Simulation summary

3-monolayer-thick WS2 film stacked as AbA CaC AbA, stacking written from the bottom layer up, anion sites capitalized, field D/ε0 applied normal to the layers, positive toward the top, no relaxation in the field by rev-vdW-DF2 (remark: not checked against measurements) => computed band gap at -2 V/nm 1.123 eV, computed band gap at -1 V/nm 1.194 eV, computed band gap at -0.4 V/nm 1.215 eV, computed band gap at 0 V/nm 1.219 eV, computed band gap at 0.4 V/nm 1.215 eV, computed band gap at 1 V/nm 1.194 eV
one N atom replacing one O atom in amorphous In-Ga-Zn oxide (In:Ga:Zn atomic ratio 2:3:1), on a host O site, original nearest neighbours Ga (1.94 Å), Ga (2.06 Å), In (2.23 Å) and In (2.37 Å) by HSE06 (remark: a learned potential made the glass; not checked against measurements, and a related check on crystals missed; a single hole may be bound too weakly; one site in one model) => effective correlation energy U -1.09 eV